DFT results

Q: What does HSE06 give for AgGeIrO6 (C2/c)?
A: The largest magnitude of the magnetisation integrated over one Ir-centred atomic sphere is 1.08 Bohr magnetons, the largest magnitude of the magnetisation integrated over one Ag-centred atomic sphere is 0.51 Bohr magnetons and the largest magnitude of the magnetisation integrated over one O-centred atomic sphere is 0.17 Bohr magnetons.

Task: estimate the HSE06 result for Cu3Se2F2 (P21/c).
Answer: largest magnitude of the magnetisation integrated over one Cu-centred atomic sphere 0.61 Bohr magnetons

Task: estimate the HSE06 result for FeSb2O4 (P4_2/mbc).
Answer: largest magnitude of the magnetisation integrated over one Fe-centred atomic sphere 3.47 Bohr magnetons
In experiments on it, the ordered moment is 3.8 μB (for Fe, 4.2 K).

Q: What does HSE06 give for FrBiMnCl6 (P312)?
A: The largest magnitude of the magnetisation integrated over one Mn-centred atomic sphere is 4.51 Bohr magnetons.

Task: estimate the HSE06 result for CuC4N10H10Cl2 (P-1).
Answer: largest magnitude of the magnetisation integrated over one Cu-centred atomic sphere 0.69 Bohr magnetons

Q: What does HSE06 give for Sr2NiTaO6 (Fm-3m)?
A: The largest magnitude of the magnetisation integrated over one Ni-centred atomic sphere is 1.22 Bohr magnetons.

Q: What does HSE06 give for Cu2AuF6 (C2/c)?
A: The largest magnitude of the magnetisation integrated over one Cu-centred atomic sphere is 0.79 Bohr magnetons and the largest magnitude of the magnetisation integrated over one Au-centred atomic sphere is 0.60 Bohr magnetons.

Q: What does HSE06 give for RbRuS2 (C2/c)?
A: The largest magnitude of the magnetisation integrated over one Ru-centred atomic sphere is 1.25 Bohr magnetons.